Simulation summary

Na$_2$H$_4$GaO$_4$Cl (P4/nmm) was studied in EV93 (remark: doubtful), where its hole effective mass m$_h$* harmonically averaged over directions equals 4.763 m₀.

Within PBEsol, CoNiFe$_6$ (Cmmm) is found to have a V/N of 10.9 Å^3/atom.

InPF$_6$ (R$\bar{3}$) was studied in DSH, where its calculated minimum direct band gap equals 8.064 eV.

HgZn$_4$S$_2$Se$_3$ (R3m) (-0.8% biaxial strain in the (10-10) plane) was studied in r2SCAN, where its V/N equals 22.5 Å^3/atom.

Y$_2$MnPt$_3$Si$_4$ (P$\bar{4}$m2) was studied in SevenNet-0 (machine-learned potential), where its elastic modulus C$_{44}$ equals 31.89 GPa, its Hill-averaged Poisson ratio equals 0.400, its speed of sound (longitudinal, polycrystalline) equals 4.282 km/s, its transverse sound velocity v$_t$ of the polycrystalline aggregate equals 1.749 km/s and its Debye temperature (elastic) equals 229.1 K.

Within PET-OMat-S (machine-learned potential), LuSe$_2$ (Pmmn) (+3% uniaxial strain along [100], other dimensions held) (remark: doubtful: the cells may differ in a second way, such as a distortion that only some of them made, so their differences needn't come from the stated change) is found to have an elastic strain energy of -4.955 meV/atom and an axial stress under uniaxial loading (tensile positive) of 2.901 GPa.

Within HSE06, AgZn$_2$GaS$_4$ (C2) is found to have a mass density of 4.361 g/cm^3 and an average nearest-neighbour interatomic distance of 2.341 Å.

CdScBi (P4/nmm) was studied in r2SCAN, where its mass density equals 7.658 g/cm^3, its average nearest-neighbour interatomic distance equals 3.009 Å, its a equals 4.794 Å, its unit-cell parameter c equals 6.913 Å and its average distance from the Cd site to its 9 nearest neighbors equals 3.231 Å.

Within HSE06, NbZrTi$_2$O$_8$ (P422) is found to have a magnetic moment of 0.08 Bohr magnetons per atom.

Ca$_2$PdAu$_3$Ga$_2$ (P3m1) was studied in MACE-MPA-0 (machine-learned potential), where its elastic modulus C$_{44}$ equals 28.64 GPa, its Hill-averaged Poisson ratio equals 0.310, its speed of sound (longitudinal, polycrystalline) equals 3.182 km/s, its transverse sound velocity v$_t$ of the polycrystalline aggregate equals 1.671 km/s and its Debye temperature (elastic) equals 202.1 K.

Within PBEsol, Ca$_2$NbO$_3$ (C2/m) (remark: doubtful: it relaxed to a cell whose proportions differ from the given one's by over 8%) is found to have a V/N of 12.1 Å^3/atom.

Within r2SCAN+D3(BJ), C$_{28}$H$_{20}$N$_2$O$_2$S$_2$ (P2$_1$/c) (at 1 GPa) is found to have a frequency of the lowest Γ-point optical mode (negative values denote imaginary frequencies) of 35.25 cm^-1.

Within PBEsol, MgCd$_2$ZnTe$_4$ (Pmm2) is found to have an incompressibility of 42 GPa.

C$_2$N$_2$Te$_2$ (P2$_1$2$_1$2$_1$) (at 1 GPa) was studied in rev-vdW-DF2, where its V/N equals 21.8 Å^3/atom.

Within SevenNet-l3i5 (machine-learned potential), Al$_7$As$_3$P$_4$ (R3m) is found to have an elastic modulus C$_{44}$ of 31.47 GPa, a Hill-averaged Poisson ratio of 0.295, an empirical Vickers hardness estimate of 5.524 GPa, a speed of sound (longitudinal, polycrystalline) of 6.572 km/s, a transverse sound velocity v$_t$ of the polycrystalline aggregate of 3.544 km/s and a Debye temperature (elastic) of 421.0 K.

SrAg2Te2 (C2/c) was studied in r2SCAN-L, where its hole effective mass m$_h$* harmonically averaged over directions equals 0.493 m₀ and its relative energy vs. the P$\bar{3}$m1 polymorph equals 57.80 meV/atom.